Computed values

Compound, Symmetry, Case, Method, Remark, Result
CuIn2PSe2, I-4m2, -, GGA-PBEsol, -, "elastic stiffness c44 34.38 GPa; Poisson's ratio (Hill) 0.326; longitudinal sound velocity vl (polycrystalline) 4.242 km/s; speed of sound (shear waves, polycrystal) 2.156 km/s; ΘD (elastic) 247.6 K"
Ni4RuTa, F-43m, -, r²SCAN, -, "elastic stiffness c44 133.6 GPa; largest atomic spin magnetic moment 0.618 Bohr magnetons; Poisson's ratio (Hill) 0.282; longitudinal sound velocity vl (polycrystalline) 5.965 km/s; speed of sound (shear waves, polycrystal) 3.288 km/s; ΘD (elastic) 477.1 K"
Pt7Ta, I4/mmm, -, EAM (force field), -, "elastic stiffness c44 67.57 GPa; Poisson's ratio (Hill) 0.414; longitudinal sound velocity vl (polycrystalline) 3.764 km/s; speed of sound (shear waves, polycrystal) 1.439 km/s; ΘD (elastic) 195.2 K"
Al3Bi7In2Tl2, R3m, -, SevenNet-0 (machine-learned potential), -, "elastic stiffness c44 7.01 GPa; Poisson's ratio (Hill) 0.381; longitudinal sound velocity vl (polycrystalline) 2.471 km/s; speed of sound (shear waves, polycrystal) 1.085 km/s; ΘD (elastic) 108.5 K"
CuF6Li3, R3, -, SevenNet-0 (machine-learned potential), -, "elastic stiffness c44 18.74 GPa; Poisson's ratio (Hill) 0.313; longitudinal sound velocity vl (polycrystalline) 5.072 km/s; speed of sound (shear waves, polycrystal) 2.647 km/s; ΘD (elastic) 407.2 K"
CMn2Zn, R-3m, -, PET-OMat-S (machine-learned potential), -, "elastic stiffness c44 60.77 GPa; Poisson's ratio (Hill) 0.300; longitudinal sound velocity vl (polycrystalline) 5.938 km/s; speed of sound (shear waves, polycrystal) 3.176 km/s; ΘD (elastic) 471.9 K"
Mg2Cd5Te7, R3m, -, PET-MAD-S 1.6 (machine-learned potential), -, "elastic stiffness c44 9.05 GPa; Poisson's ratio (Hill) 0.371; longitudinal sound velocity vl (polycrystalline) 3.146 km/s; speed of sound (shear waves, polycrystal) 1.426 km/s; ΘD (elastic) 146.7 K"
AlOs4, I4/m, -, PET-OMat-S (machine-learned potential), -, "elastic stiffness c44 89.36 GPa; Poisson's ratio (Hill) 0.354; longitudinal sound velocity vl (polycrystalline) 4.733 km/s; speed of sound (shear waves, polycrystal) 2.252 km/s; ΘD (elastic) 310.2 K"
AgCrNaO4, I-4, -, PET-MAD-S 1.6 (machine-learned potential), -, "elastic stiffness c44 5.71 GPa; Poisson's ratio (Hill) 0.427; longitudinal sound velocity vl (polycrystalline) 3.617 km/s; speed of sound (shear waves, polycrystal) 1.293 km/s; ΘD (elastic) 169.5 K"
Sc4PtAuAg6, I4mm, -, PET-OMat-S (machine-learned potential), -, "elastic stiffness c44 47.82 GPa; Poisson's ratio (Hill) 0.327; longitudinal sound velocity vl (polycrystalline) 4.007 km/s; speed of sound (shear waves, polycrystal) 2.030 km/s; ΘD (elastic) 255.1 K"
SrWF6, R-3m, -, DFT-LDA, doubtful: the cell is unstable against strain in DFT, "elastic stiffness c44 16.55 GPa; Poisson's ratio (Hill) 0.395; longitudinal sound velocity vl (polycrystalline) 4.497 km/s; speed of sound (shear waves, polycrystal) 1.870 km/s; ΘD (elastic) 271.2 K"
Cu5Ir3, P4mm, -, SevenNet-l3i5 (machine-learned potential), -, "elastic stiffness c44 82.91 GPa; Poisson's ratio (Hill) 0.347; longitudinal sound velocity vl (polycrystalline) 4.108 km/s; speed of sound (shear waves, polycrystal) 1.990 km/s; ΘD (elastic) 281.2 K"
Co3Fe8MnPt4, P4mm, -, PET-OMat-S (machine-learned potential), -, "elastic stiffness c44 102.0 GPa; Poisson's ratio (Hill) 0.335; longitudinal sound velocity vl (polycrystalline) 4.922 km/s; speed of sound (shear waves, polycrystal) 2.450 km/s; ΘD (elastic) 350.8 K"
CaGaZn2, R-3m, on the lattice of CaCu2Ga, PET-OMAD-S (machine-learned potential), -, "elastic stiffness c44 30.51 GPa; Poisson's ratio (Hill) 0.269; longitudinal sound velocity vl (polycrystalline) 4.595 km/s; speed of sound (shear waves, polycrystal) 2.584 km/s; ΘD (elastic) 324.1 K"
Cd3S3Te2Zn2, I-4m2, -, PET-OMAD-S (machine-learned potential), -, "elastic stiffness c44 24.40 GPa; Poisson's ratio (Hill) 0.342; longitudinal sound velocity vl (polycrystalline) 3.915 km/s; speed of sound (shear waves, polycrystal) 1.917 km/s; ΘD (elastic) 216.7 K"
CrNi6P, P4/mmm, -, MACE-MPA-0 (machine-learned potential), -, "elastic stiffness c44 100.2 GPa; Poisson's ratio (Hill) 0.322; longitudinal sound velocity vl (polycrystalline) 6.164 km/s; speed of sound (shear waves, polycrystal) 3.162 km/s; ΘD (elastic) 474.4 K"
Ti2MnIr2PdAl2, P-4m2, -, MACE-MPA-0 (machine-learned potential), -, "elastic stiffness c44 104.5 GPa; Poisson's ratio (Hill) 0.341; longitudinal sound velocity vl (polycrystalline) 5.064 km/s; speed of sound (shear waves, polycrystal) 2.487 km/s; ΘD (elastic) 342.4 K"
AuBiSn, P3m1, -, MACE-MPA-0 (machine-learned potential), -, "elastic stiffness c44 9.37 GPa; Poisson's ratio (Hill) 0.408; longitudinal sound velocity vl (polycrystalline) 1.888 km/s; speed of sound (shear waves, polycrystal) 0.744 km/s; ΘD (elastic) 83.24 K"
CaCo2MgSi2, P-3m1, -, PET-OMat-S (machine-learned potential), -, "elastic stiffness c44 46.73 GPa; Poisson's ratio (Hill) 0.220; longitudinal sound velocity vl (polycrystalline) 6.293 km/s; speed of sound (shear waves, polycrystal) 3.771 km/s; ΘD (elastic) 490.4 K"
CScTeY, P63mc, -, PET-OMAD-S (machine-learned potential), -, "elastic stiffness c44 72.34 GPa; Poisson's ratio (Hill) 0.244; longitudinal sound velocity vl (polycrystalline) 5.477 km/s; speed of sound (shear waves, polycrystal) 3.187 km/s; ΘD (elastic) 390.5 K"
CdPb4S4Se, R3m, -, MACE-MPA-0 (machine-learned potential), -, "elastic stiffness c44 25.26 GPa; Poisson's ratio (Hill) 0.322; longitudinal sound velocity vl (polycrystalline) 3.195 km/s; speed of sound (shear waves, polycrystal) 1.638 km/s; ΘD (elastic) 183.4 K"
Ca2Rh3V, R-3m, -, SevenNet-0 (machine-learned potential), -, "elastic stiffness c44 20.55 GPa; max. Γ phonon freq. (computed cell) 234.9 1/cm; Poisson's ratio (Hill) 0.391; longitudinal sound velocity vl (polycrystalline) 4.721 km/s; speed of sound (shear waves, polycrystal) 1.997 km/s; ΘD (elastic) 255.4 K"
LaMn2Sn2, I4/mmm, -, MACE-MPA-0 (machine-learned potential), not the ground state, "elastic stiffness c44 38.91 GPa; Poisson's ratio (Hill) 0.297; longitudinal sound velocity vl (polycrystalline) 3.957 km/s; speed of sound (shear waves, polycrystal) 2.127 km/s; ΘD (elastic) 248.3 K"
As2Cu2GaHf2Si, P-4m2, -, PET-OMat-S (machine-learned potential), -, "elastic stiffness c44 65.47 GPa; Poisson's ratio (Hill) 0.286; longitudinal sound velocity vl (polycrystalline) 4.616 km/s; speed of sound (shear waves, polycrystal) 2.528 km/s; ΘD (elastic) 331.1 K"